First-principles data

Task: estimate the r²SCAN+rVV10 result for a gain peak (mostly the antisymmetric N-H stretch of weakly hydrogen-bonded NH2 bonded to Hf and Si) in the infrared difference spectrum (after less before, reacting groups only, field normal to the surface, 20 cm-1 line width) of the step N-H* + Hf(NMe2)4 → N-Hf(NMe2)3* + HNMe2 on β-Si3N4(0001) with 6.0 NH2 and 6.0 NH per nm² (1.5 nm² cell) (remark: not checked against measurements; the product may have lower forms).
Answer: ΔI$_{IR}$ gained per cell (equal-height single line) 11 km/mol

Q: What does r²SCAN+rVV10 give for a gain peak (mostly the O-H stretch of weakly hydrogen-bonded OH bonded to Hf and Si) in the infrared difference spectrum (after less before, reacting groups only, field normal to the surface, 20 cm-1 line width) of the step B-O-H* + HfCl4 → B-O-HfCl3* + HCl (earlier: BCl3 binds at O-H and loses Cl as HCl, then H2O replaces the grafted group's Cl with OH, releasing HCl (twice)) on α-cristobalite SiO$_{2}$(101) slab bearing 4.9 single silanols (≡Si-OH) per square nanometer of surface (1.6 nm² per periodic cell) (remark: not checked against measurements; the product may have lower forms)?
A: The ΔI$_{IR}$ gained per cell (equal-height single line) is 1.2 km/mol.

Q: What does r²SCAN+rVV10 give for a gain peak (mostly the O-H stretch of hydrogen-bonded OH bonded to Ga and In) in the infrared difference spectrum (after less before, reacting groups only, field normal to the surface, 20 cm-1 line width) of the step O-H* + O-AlCl2* → (O)2AlCl* + HCl (earlier: AlCl3 monomer binds at O-H and loses Cl as HCl) on amorphous InGaZnO$_{4}$ with a surface OH density of 6.9 nm⁻² (1.2 nm² per periodic cell) (remark: not checked against measurements; one small patch, and a learned potential made the glass; other bonds also changed, which the equation doesn't show; the product may have lower forms)?
A: The ΔI$_{IR}$ gained per cell (equal-height single line) is 39 km/mol.

Q: What does r²SCAN+rVV10 give for a gain peak (mostly the N-H stretch of weakly hydrogen-bonded NH bonded to Mo and Si) in the infrared difference spectrum (after less before, reacting groups only, field normal to the surface, 20 cm-1 line width) of the step N-H* + MoO2Cl2 → N-MoO2Cl* + HCl on silicon (100)-(2×1) surface with one NH$_{2}$ group and one hydrogen atom per dimer and the groups lined up on one side of the row (1.2 nm² per periodic cell) (remark: not checked against measurements; the product may have lower forms)?
A: The ΔI$_{IR}$ gained per cell (equal-height single line) is 5.8 km/mol.

Q: What does r²SCAN+rVV10 give for a gain peak (mostly the O-H stretch of OH bonded to two Hf; the lower in wavenumber of 2 such) in the infrared difference spectrum (after less before, reacting groups only, field normal to the surface, 20 cm-1 line width) of the step O-H* + O-MoO2Cl* → (O)2MoO2* + HCl (earlier: MoO2Cl2 binds at O-H and loses Cl as HCl) on hydroxylated monoclinic HfO2(001), with 7.6 bridging OH per nm² (1.1 nm² cell) (remark: not checked against measurements; the product may have lower forms)?
A: The ΔI$_{IR}$ gained per cell (equal-height single line) is 7.9 km/mol.

Q: What does r²SCAN+rVV10 give for a gain peak (mostly the umbrella of CH3 bonded to N) in the infrared difference spectrum (after less before, reacting groups only, field normal to the surface, 20 cm-1 line width) of the step Ge-H* + Hf(NMe2)4 → Ge-Hf(NMe2)3* + HNMe2 on Ge(100)-(2×1), with one H on each dimer atom (1.3 nm² cell) (remark: not checked against measurements; the product may have lower forms)?
A: The ΔI$_{IR}$ gained per cell (equal-height single line) is 14 km/mol.

Task: estimate the r²SCAN+rVV10 result for a gain peak (mostly the symmetric C-H stretch of CH3 bonded to C) in the infrared difference spectrum (after less before, reacting groups only, field normal to the surface, 20 cm-1 line width) of the step ZnEt* → Zn* + Et* (earlier: ZnEt2 dissociates at its bond to Et) on uncovered (0001) face of ruthenium (1.0 nm² per periodic cell) (remark: not checked against measurements; the product may have lower forms).
Answer: ΔI$_{IR}$ gained per cell (equal-height single line) 28 km/mol